Simulation summary

Calculations on CrTi$_{3}$S$_{6}$ (space group P$\bar{3}$1c) with DFT-HSE06 yield a calculated bandgap of 0.2 eV.